Computed values

When the (111) surface of IrPSe (P213) is calculated with DFT-r2SCAN (remark: may be polar), the surface energy is 1.81 J/m^2.